Calculated properties

| Crystal | Space group | Case | Method | Remark | Result |
|---|---|---|---|---|---|
| orthorhombic intermetallic Sr5Ag2In | Fmmm, #69 | Ba at the Sr position (Ba_{Sr}) (9-fold site), site fraction 1/20 | GGA-PBEsol | - | substitution energy 0.1 eV |
| H4NI | P4/nmm | - | rev-vdW-DF2 | - | calculated band gap 3.6 eV |
| monoclinic ordered W0.5Mo0.5SSe | P2/m, #10 | two-dimensional structure, thickness 1 layer | r2SCAN+D3(BJ) | - | cleavage energy 0.5 J/m2 |
| trigonal intermetallic MgYAl4 (10-10) surface | P-3m1, #164 | film thickness 14.3 Å | HSEsol | - | work function 3.5 eV |
| monoclinic magnesium silver indium sulfide Mg2AgInS4 (010) surface | Cm, #8 | film thickness 6.1 Å | HSE06 hybrid DFT | - | calculated band gap 2.1 eV |
| MoRu2 | P63/mmc | (0001) surface, 13.0 Å film | HSEsol | - | calculated band gap 0.0 eV |
| tetragonal intermetallic Mg3Sc4Rh (110) surface | P4/mmm, #123 | film thickness 4.6 Å | r2SCAN meta-GGA | - | surface energy 1.1 J/m2 |
| tetragonal intermetallic TiRh5Zn2 (100) surface | I4/mmm, #139 | film thickness 3.9 Å | HSE06 hybrid DFT | - | work function 4.8 eV |
| VMoFe2 | P4/mmm | - | GGA-PBEsol | - | lowest optical phonon at the zone centre (negative if imaginary) 142.3 cm⁻¹ |
| tetragonal intermetallic Y5NiAu4 (110) surface | P4/mmm, #123 | film thickness 9.9 Å | r2SCAN+rVV10 | - | calculated band gap 0.0 eV |
| monoclinic vanadium gallium oxide V3GaO8 | Cm, #8 | - | PET-OMat-S (machine-learned potential) | - | bulk modulus 149 GPa |
| tetragonal cesium copper manganese iodide Cs2CuMnI6 | I4/mmm, #139 | - | SevenNet-0 (machine-learned potential) | - | highest zone-centre vibration of the computed cell 241.2 cm⁻¹ |
| tetragonal intermetallic Ti2Ga5 (100) surface | P4/mbm, #127 | film thickness 9.0 Å | PET-OMat-S (machine-learned potential) | - | surface energy 1.4 J/m2 |
| monoclinic Ba2GeTe5 | Cm, #8 | neutral Te vacancy defect (v_{Te}) (site 2 of 4), 32-atom supercell, referenced to the pure elements | GGA-PBEsol | - | formation energy 0.3 eV |
| orthorhombic BiY2SbO8 | Cmmm, #65 | neutral O vacancy defect (v_{O}) (next to 1 Sb and 2 Y), 24-atom supercell, referenced to the pure elements | BLYP | doubtful: it includes the strain energy of another functional's geometry | formation energy 2.2 eV |
| hexagonal W3PN2 | P-62c, #190 | - | SevenNet-l3i5 (machine-learned potential) | - | formation energy -0.1 eV/atom |